NaBe2BO4 (I-42m), (103) surface | DFT-r2SCAN | ionization potential: 4.1 eV